Calculated properties

With DFT-PBEsol, we obtain for GaAg2Sr (#166) a density of states within about 0.2 eV of the Fermi level of 0.504 states/eV per atom, a mean Fermi velocity of 6.691 10⁵ m/s, a shear modulus (Hill average) of 22.71 GPa, a Young's modulus (Hill average) of 58.82 GPa, a Poisson's ratio (Hill average) of 0.295 and a longitudinal speed of sound in a polycrystal of 3.456 km/s.
With DFT (r2SCAN), we obtain for Rh5W3 (#38) (at a pressure of 4.5 GPa) a density of states within about 0.2 eV of the Fermi level of 0.753 states/eV per atom.
Calculations on W5Mo (P4/mmm) with r²SCAN+SOC yield a density of states within about 0.2 eV of the Fermi level of 0.419 states/eV per atom.
With DFT (LDA), we obtain for IrBaF6 (#166) a density of states within about 0.2 eV of the Fermi level of 0.963 states/eV per atom, a spin polarisation near the Fermi level of -91.91 % and a largest spin moment on one atom of 0.676 μB.
With DFT (r2SCAN), we obtain for InCu4Lu (#216) ((001) in-plane biaxial strain of +1.2%) a density of states within about 0.2 eV of the Fermi level of 0.103 states/eV per atom, an energy relative to the unstrained cell of 2.617 meV/atom and a mean in-plane stress, positive in tension of 2.298 GPa.
Calculations on Al2PtHf6 (#189) (at a pressure of 2 GPa) with DFT-PBEsol yield a density of states within about 0.2 eV of the Fermi level of 0.844 states/eV per atom.
With DFT (r2SCAN), we obtain for Zn2MgMo (#123) a density of states within about 0.2 eV of the Fermi level of 0.472 states/eV per atom, a mean Fermi velocity of 5.673 10⁵ m/s, a Drude plasma energy (mean over directions) of 5.809 eV, a Drude plasma energy (in the basal plane) of 6.305 eV, a Drude plasma energy (along c) of 4.662 eV and a resistivity times mean free path, ρλ (mean over directions) of 10.04 10⁻¹⁶ Ω m².
Calculations on BiTiS2 (#187) (shear strain of +1.8% between the [11-20] and [0001] directions) with hybrid DFT (HSE06) yield a density of states within about 0.2 eV of the Fermi level of 0.149 states/eV per atom, a spin polarisation near the Fermi level of 9.49 %, a largest spin moment on one atom of 0.701 μB, an energy relative to the unstrained cell of 0.188 meV/atom and a shear stress of 0.155 GPa.
Calculations on SbO2At (#63) with rVV10 (remark: doubtful) yield a density of states within about 0.2 eV of the Fermi level of 0.513 states/eV per atom.
With DFT (LDA), we obtain for NbRhCo2 (P4/mmm) a density of states within about 0.2 eV of the Fermi level of 0.847 states/eV per atom, a mean Fermi velocity of 3.231 10⁵ m/s, a shear modulus (Hill average) of 155.9 GPa, a Young's modulus (Hill average) of 395.8 GPa, an elastic constant C11 of 441.5 GPa and an elastic constant C12 of 223.2 GPa.
With rev-vdW-DF2, we obtain for MoHfSe2Te2 (#187) (lattice parameters set to TiMoSe2Te2 values) a density of states within about 0.2 eV of the Fermi level of 0.740 states/eV per atom.
With DFT (LDA), we obtain for Zr2GeC (#160) (lattice parameters set to Ti2GeC values) a density of states within about 0.2 eV of the Fermi level of 0.364 states/eV per atom and a mean Fermi velocity of 5.261 10⁵ m/s.
With optB88-vdW, we obtain for hcp Hf (#194) ((10-10) in-plane biaxial strain of -0.5%) a density of states within about 0.2 eV of the Fermi level of 0.812 states/eV per atom, a mean Fermi velocity of 3.925 10⁵ m/s, an energy relative to the unstrained cell of 0.861 meV/atom and a mean in-plane stress, positive in tension of -1.149 GPa.
Calculations on ordered Hf1.5Ti0.5Rh (#123) with DFT (r2SCAN) yield a density of states within about 0.2 eV of the Fermi level of 0.858 states/eV per atom, a Drude plasma energy (mean over directions) of 4.012 eV, a Drude plasma energy (in the basal plane) of 4.524 eV, a Drude plasma energy (along c) of 2.710 eV, a resistivity times mean free path, ρλ (mean over directions) of 12.08 10⁻¹⁶ Ω m² and a resistivity times mean free path, ρλ (in the basal plane) of 9.524 10⁻¹⁶ Ω m².
With DFT-PBEsol, we obtain for CaLaPdCu (Amm2) a density of states within about 0.2 eV of the Fermi level of 0.700 states/eV per atom, a mean Fermi velocity of 3.889 10⁵ m/s, a shear modulus (Hill average) of 20.97 GPa, a Young's modulus (Hill average) of 55.89 GPa, a Poisson's ratio (Hill average) of 0.332 and a longitudinal speed of sound in a polycrystal of 3.686 km/s.
With optB88-vdW, we obtain for TiNbPd2 (P4/mmm) a density of states within about 0.2 eV of the Fermi level of 1.067 states/eV per atom and a mean Fermi velocity of 3.991 10⁵ m/s.